Computed values

Crystal & Symmetry & System & measured & Theory & Result \\
\hline
Rb₃As₄OBr₂Cl₄F₇ & P1 & - & - & G₀W₀@r2SCAN & calculated excess of the least direct gap over the band gap by G0W0, before the exciton 0.00 eV \\
palladium(IV) oxide (PdO₂) & Pbcn & - & - & r2SCAN+rVV10 & volume 10.3 Å³ per atom \\
stannous tungstate (SnWO₄) & P2₁/c & - & - & r²SCAN & density 8.72 g/cm³; energy above competing phases 51 meV/atom; cohesive energy 5.74 eV/atom; states at Fermi level 0.09 per eV per atom \\
LaO₃ & C2/m & - & - & r2SCAN+rVV10 & shear modulus 40 GPa; Young's modulus 107 GPa \\
Cu₂Ba & P6/mmm & - & - & r2SCAN+rVV10 & bulk modulus 46 GPa \\
Be₃CuPd₅ & I4mm & - & - & r²SCAN & volume 12.0 Å³ per atom \\
BeAs2 & C2/c & - & - & HSE & calculated least direct gap 1.01 eV; calculated band gap with spin-orbit coupling 0.92 eV \\
Y₂CS & C2/m & - & - & HSE & calculated band gap 0.00 eV \\
Hf3InN & Cmcm & - & - & r²SCAN & bulk modulus 149 GPa \\
CdGa2SnP4 & I-4 & temperature: 300 & - & Boltzmann equation in r2SCAN+rVV10 & mean lattice thermal conductivity in r2SCAN with dispersion forces at 300 K 26.4 W/(m K); lattice thermal conductivity in its worst direction at 300 K by the Boltzmann equation in r2SCAN 24.02 W/(m K); ratio of the best direction's lattice thermal conductivity to the worst's at 300 K by the Boltzmann equation in r2SCAN 1.15; mean width of the phonons, as a share of their frequency, at 300 K by the Boltzmann equation in r2SCAN 0.34 %; share of the lattice thermal conductivity that is tunnelling between modes at 300 K by the Boltzmann equation in r2SCAN 0.16 % \\
Rb₃Sb₂Br₉ & P3̄c1 & - & Rb3Sb2Br9 (P-3m1): optical gap 2.48 eV & HSE & calculated least direct gap 2.55 eV \\
Si₁₁As₄ & F4̄3m & - & - & r2SCANh & net magnetic moment 0.00 μB per atom \\
IrOs₁₁Si₁₂ & P1 & - & - & r²SCAN & density 13.44 g/cm³; energy above competing phases 34 meV/atom; cohesive energy 6.72 eV/atom; states at Fermi level 0.30 per eV per atom \\
NdB2C & R-3m & - & - & r²SCAN & density 5.99 g/cm³; energy above competing phases 28 meV/atom; states at Fermi level 0.24 per eV per atom \\
In₅Na₃F₁₂ & Im3̄ & - & - & r2SCAN+rVV10 & spin polarisation of the current, negative for the minority spin 0.00 %; root-mean-square Fermi velocity 4.41 10⁵ m/s; lowest plasma frequency of any direction 2.43 eV; resistivity times mean free path 37.3 10⁻¹⁶ Ω m²; resistivity times mean free path, along the best axis 37.3 10⁻¹⁶ Ω m²; resistivity times mean free path, along the worst axis 37.3 10⁻¹⁶ Ω m² \\
W2Mn3Os & P63/mmc & - & - & r²SCAN & volume 13.6 Å³ per atom \\